DFT results

With HSE06 with 15% exact exchange, we obtain for tetragonal spinel Cr2CuO4 (share: 15) a band gap by HSE06 with 15% exact exchange of 0.94 eV.
Calculations on orthorhombic As4Mn3Rb2Sn in C222 (share: 15) with HSE06 with 15% exact exchange yield a band gap by HSE06 with 15% exact exchange of 0.39 eV.
With HSE06 with 15% exact exchange, we obtain for orthorhombic CaPbSr in Pnma (share: 15) a band gap by HSE06 with 15% exact exchange of 0.51 eV.